First-principles data

crystal & space group & method & maximum zone-centre vibrational frequency of the computational cell [cm-1] \\
\hline
Ca4 F4 S1 Se1 & Cmmm & BEEF-vdW & 383.9 \\